Calculated properties

Hf2CO (space group No. 166) by r²SCAN (remark: doubtful: it includes the strain energy of another functional's geometry) => energy of formation -1.91 eV/atom
WP, (100) film, about 9 Å thick, with C for the outermost P by PBE => density of states within about 0.2 eV of the Fermi level 0.612 states/eV per atom
(11-20) CoCuSi4 surface (space group No. 166), 3.9 Å thick layer by PBE => density of states within about 0.2 eV of the Fermi level 0.410 states/eV per atom
K2WBr6 (space group No. 225) by PBE => volume 32.7 Å³/atom
CrTe, (10-10) film, about 10 Å thick by LDA => net moment 1.80 μB/atom
GaAlP2 (space group R3m), (11-20) surface, 9.7 Å film by PBE => electron affinity 4.48 eV
LiInSe2 (space group Pna21), (010) surface, 12.8 Å film by PBE0@PBE => ionization energy 7.07 eV
YScAs2 (space group No. 123) by PBEsol => density of states within about 0.2 eV of the Fermi level 0.122 states/eV per atom
LiCdSn (space group No. 194), zinc-for-tin substitution, 25% Zn doping by LAK => density of states within about 0.4 eV of the Fermi level 0.204 states/eV per atom
(111) Fe3Ge surface (space group No. 221), 4.1 Å thick layer by PBEsol => density of states within about 0.2 eV of the Fermi level 1.121 states/eV per atom, spin polarisation near the Fermi level -51.10 %, largest spin moment on one atom 2.274 μB
(110) zinc-blende ZnS surface, 7.6 Å thick layer by PBE+D3(BJ) (remark: doubtful: it includes the strain energy of another functional's geometry) => surface energy 0.79 J/m2
(11-20) anti-CdCl2-type Cs2O surface, 10.3 Å thick layer by optB88-vdW (remark: doubtful: it includes the strain energy of another functional's geometry) => surface energy 0.37 J/m2
L12 TiZn3 (space group No. 221), zirconium-for-titanium substitution, 12.5% Zr doping by LDA => density of states within about 0.4 eV of the Fermi level 0.710 states/eV per atom
Ag (space group R-3m), (0001) surface, 7.0 Å film by PBE+D3 (remark: doubtful: it includes the strain energy of another functional's geometry) => surface energy 1.37 J/m2; vs experiment: Ag (Fm-3m): mean surface energy = 1.14 J/m² (crystal-vapour)
(11-20) ordered Sn0.5Ge0.5Se surface (space group No. 160), 6.2 Å thick layer by HSE06@PBE => ionization energy 4.97 eV
WSiC2 (space group No. 186), neutral vacancy on the silicon sublattice, 32-atom host supercell, chemical potentials taken from the elemental phases by r2SCAN+rVV10 (remark: doubtful: it includes the strain energy of another functional's geometry) => defect formation energy 4.18 eV
CuInSe2 (space group No. 156) by PBEsol => bulk modulus 61 GPa; vs experiment: CuInSe2 (chalcopyrite, I-42d): bulk modulus = 48 GPa
Al3BN4 (space group No. 187) by PET-MAD-S 1.6 (machine-learned potential) (remark: doubtful: it includes the strain energy of another functional's geometry) => energy of formation -0.75 eV/atom
Zr3GeO8 (space group No. 65), indium-for-zirconium substitution (site 1 of 2), substituted fraction x = 1/12 by MACE-MPA-0 (machine-learned potential) => substitution energy 6.27 eV
(10-10) dhcp K surface, 12.2 Å thick layer by r²SCAN => work function 2.34 eV; vs experiment: K (Im-3m): work function = 2.2 eV (value at 0 K)
ordered Sc0.5Al0.25In0.25N (space group No. 65) by revPBE => energy of formation -0.91 eV/atom
SnGeSb4Te8, sheet by LDA (remark: doubtful) => ionization energy 4.66 eV
Ca3SiO (space group No. 221) by LDA (remark: doubtful) => shear modulus (Hill average) 57.07 GPa, Young's modulus (Hill average) 135.6 GPa, elastic constant C11 151.8 GPa, elastic constant C12 32.55 GPa, elastic constant C44 55.41 GPa, Poisson's ratio (Hill average) 0.188
ordered Hf0.5Zr0.5As2 (space group No. 31) by PBEsol => energy of formation -0.87 eV/atom
(110) α-SnS surface (space group No. 62), 5.7 Å thick layer by PBE => surface energy 0.37 J/m2
AgCuIn4 (space group No. 97), lithium-for-silver substitution, substituted fraction x = 1/4 by rSCAN (remark: doubtful: it includes the strain energy of another functional's geometry) => substitution energy -0.47 eV
wurtzite CdS (space group P63mc), neutral S vacancy, 36-atom cell, Cd-rich by MACE-MPA-0 (machine-learned potential) => defect formation energy 1.47 eV
(110) rock-salt YBi surface (space group No. 225), 8.8 Å thick layer by PBEsol => surface energy 1.03 J/m2
nevskite (BiSe) (space group P-3m1), Sb substituting for Bi (site 2 of 3), 4.17% Sb by PBE+D3(BJ) => lattice constant a 4.212 Å, lattice constant c 22.53 Å, mean distance from the doped site to its 6 nearest neighbours 2.923 Å, change in volume per atom -0.417 %
YCuAs2 (space group No. 129), neutral arsenic self-interstitial, 32-atom host supercell, chemical potentials taken from the elemental phases by LDA (remark: doubtful: it includes the strain energy of another functional's geometry) => defect formation energy 2.18 eV
(11-20) CoNiSi4 surface (space group No. 166), 3.8 Å thick layer by PBEsol => surface energy 1.74 J/m2
(001) rock-salt InP surface (space group No. 225), 5.5 Å thick layer by MACE-MPA-0 (machine-learned potential) => surface energy 0.20 J/m2; vs experiment: InP (F-43m): surface energy = 0.86 J/m² ((110) face, fracture surface energy)